Simulation summary

Crystal	Space group	System	Theory	Remark	Result	experimental value
Sr2Cu3O5	Cmmm	-	HSE06 hybrid DFT	doubtful: it relaxed to a cell whose proportions differ from the given one's by over 8%	density of states within about 0.2 eV of the Fermi level 0.127 states/eV per atom	-
Na₂AuH₅	#107	-	DFT (PBEsol)	-	formation energy -0.15 eV per atom	-
TaTi2Ru3	P4/mmm	-	HSE06 hybrid DFT	-	computed band gap 0.00 eV	-
Hg₂Zn₃S₂Se₃	#160	-	r2SCAN+rVV10	-	volume 23.6 Å³ per atom	-
SrLa2	I4/mmm	-	PET-OMat-S (machine-learned potential)	-	shear modulus (Hill average) 9.99 GPa; Young's modulus (Hill average) 25.53 GPa; elastic constant C11 38.04 GPa; elastic constant C12 5.35 GPa; elastic constant C13 14.42 GPa; elastic constant C33 27.57 GPa	-
Hf₂Rh	#164	-	r2SCAN meta-GGA	-	volume 18.4 Å³ per atom	-
Al5AsSb4	Cm	-	SOGGA	-	computed band gap 0.91 eV	-
TiRh₂Al₃	#123	+1.5% biaxial strain in the (001) plane, other dimensions held	r2SCAN meta-GGA	-	computed band gap 0.00 eV	-
CdY₂Ag	#123	+1.2% biaxial strain in the (001) plane	DFT (PBEsol)	doubtful: differences from other cells or methods may come from unequal k-meshes, smearings or other settings; without LO-TO splitting	highest zone-center phonon 147 cm⁻¹	-
Al7P2As3Sb2	R3m	-	PET-MAD-S 1.6 (machine-learned potential)	-	elastic constant C44 34.07 GPa; Poisson's ratio (Hill average) 0.259; Vickers hardness (empirical estimate) 5.606 GPa; longitudinal speed of sound in a polycrystal 5.667 km/s; transverse speed of sound in a polycrystal 3.231 km/s; elastic Debye temperature 370.7 K	-
ScZr₄TaSi₄	#83	-	HISS+SOC	-	density of states within about 0.2 eV of the Fermi level 0.485 states/eV per atom	-
NbMo4Si	Amm2	-	DFT (PBEsol)	-	density of states within about 0.2 eV of the Fermi level 0.813 states/eV per atom	-
Ta2CdC	P63/mmc	-	rev-vdW-DF2	-	computed band gap 0.00 eV	-
Mo2TaW2N5	P3m1	-	DFT (PBEsol)	-	phonon-limited resistivity at 300 K 39.3 μΩ cm	-
LaZnGa	P63/mmc	-	PET-OMat-S (machine-learned potential)	-	lowest optical phonon at the zone centre (negative if imaginary) -82.43 cm⁻¹	-
Rb4SSe	R-3m	-	DFT-LDA	-	electron effective mass 0.30 electron masses	-
Sc₂Se₃	#11	-	r2SCAN meta-GGA	-	computed smallest direct gap 1.374 eV	Sc2Se3 (Fddd): band gap 2.13 eV
LiSr2NS	P4/mmm	on the lattice of LiCa2NS	DFT-LDA	-	density of states within about 0.2 eV of the Fermi level 0.136 states/eV per atom	-
Hf₃NbC₄	#123	-	DFT (PBEsol)	-	density of states within about 0.2 eV of the Fermi level 0.213 states/eV per atom; shear modulus (Hill average) 204.6 GPa; Young's modulus (Hill average) 488.8 GPa; elastic constant C11 527.8 GPa; elastic constant C12 162.6 GPa; elastic constant C13 106.4 GPa	-
CrGeSTe	#166	-	r2SCAN meta-GGA	doubtful: it relaxed to a cell whose proportions differ from the given one's by over 8%; without LO-TO splitting	highest zone-center phonon 262 cm⁻¹	-
Ga₅P₄Sb	#119	-	PET-OMat-S (machine-learned potential)	without LO-TO splitting	highest zone-center phonon 354 cm⁻¹	-
SrCa₂Mg₆Sb₆	#162	-	sX-LDA	doubtful: it includes the strain energy of another functional's geometry	energy of mixing from CaMg2Sb2 and SrMg2Sb2 in the P-3m1 structure 3.262 meV/atom	-
NiAsSe	#31	-	SevenNet-0 (machine-learned potential)	-	shear modulus (Hill average) 19.96 GPa; Young's modulus (Hill average) 55.60 GPa; highest zone-centre vibration of the computed cell 234.2 cm⁻¹; Poisson's ratio (Hill average) 0.393; longitudinal speed of sound in a polycrystal 4.093 km/s; transverse speed of sound in a polycrystal 1.717 km/s	-
CuAgB₂S₄	#82	+2.4% biaxial strain in the (100) plane	PET-OMat-S+D3(BJ) (machine-learned potential)	without LO-TO splitting	highest zone-center phonon 646 cm⁻¹	-